{"formula": "Ba5Zn4", "sg": "C2/m", "xc": "r2SCAN", "cohesive energy Ec [eV atom⁻¹]": 1.93, "DOS(EF) [per eV per atom]": 0.40, "Sommerfeld parameter γ from the bare DOS at EF [mJ/(mol K²)]": 8.37}
{"formula": "NaLi3U2S6", "sg": "C2/m, #12", "xc": "r2SCAN", "cohesive energy Ec [eV atom⁻¹]": 4.53, "ρ [g/cm³]": 4.73}
{"formula": "Na2CdPaS4", "sg": "P2/m", "xc": "r2SCAN", "cohesive energy Ec [eV atom⁻¹]": 4.16, "ρ [g/cm³]": 4.73}
{"formula": "BaLa2Rh", "sg": "R3m", "xc": "r2SCAN", "cohesive energy Ec [eV atom⁻¹]": 4.28, "DOS(EF) [per eV per atom]": 0.75, "Sommerfeld parameter γ from the bare DOS at EF [mJ/(mol K²)]": 7.04, "ρ [g/cm³]": 5.36}
{"formula": "Rb2KNp2O7", "sg": "P21, #4", "xc": "r2SCAN", "cohesive energy Ec [eV atom⁻¹]": 5.39, "ρ [g/cm³]": 6.31}
{"formula": "Ba8PdP2", "sg": "C2/m, #12", "xc": "r2SCAN", "cohesive energy Ec [eV atom⁻¹]": 3.09, "DOS(EF) [per eV per atom]": 0.39, "Sommerfeld parameter γ from the bare DOS at EF [mJ/(mol K²)]": 10.1, "ρ [g/cm³]": 3.76}
{"formula": "BaU2S5", "sg": "I4/mcm, #140", "xc": "r2SCAN", "cohesive energy Ec [eV atom⁻¹]": 5.49, "ρ [g/cm³]": 6.56}
{"formula": "PuNCl", "sg": "R-3m, #166", "xc": "r2SCAN+rVV10", "cohesive energy Ec [eV atom⁻¹]": 5.24, "ρ [g/cm³]": 8.22}
{"formula": "UICl3", "sg": "C2/m", "xc": "r2SCAN+rVV10", "cohesive energy Ec [eV atom⁻¹]": 4.20, "ρ [g/cm³]": 4.77}